Simulation summary

an ilmenite-type NaMnCl₃(10-11) slab (film thickness 16.2 Å) was studied in DFT-PBEsol (remark: doubtful: the result may have an error that comes from the set-up or the analysis), where its largest local magnetic moment (spin contribution) equals 4.436 μB.
Within DFT-r2SCAN, arsenic incorporated on the germanium sublattice (As_Ge) in FeB-type ZrGe (substituted fraction x = 1/16) is found to have a DOS near EF (about ±0.4 eV) of 0.315 states/eV per atom.
V₆Cr₅Al (C2/m) was studied in r²SCAN+rVV10, where its DOS near EF (about ±0.4 eV) equals 0.881 states/eV per atom.
Cd₄Se₃S (P-43m) was studied in DFT-PBEsol, where its volume per atom equals 27.3 A^3/atom.
Rb₂MoOBr₅ (I4mm) was studied in DFT-r2SCAN, where its largest local magnetic moment (spin contribution) equals 0.478 μB.
Within DFT-HSE06, a Sr₂Bi₂O₂S₃(010) slab (C2/m) (film thickness 4.0 Å) is found to have an electron affinity of 2.26 eV.
Within DFT (LDA), nitrogen incorporated on the carbon sublattice (N_C) (site 4 of 8) in Nb₃Si₅C₈ (P3m1) (dopant: N, 12.5%) is found to have a DOS near EF (about ±0.4 eV) of 0.420 states/eV per atom.
Within PET-MAD-S 1.6 (machine-learned potential), a neutral aluminum interstitial (Alᵢ) in IrAl₅ (I4/mcm) (supercell of 24 atoms, under iridium-rich conditions) is found to have an energy of formation of 2.46 eV.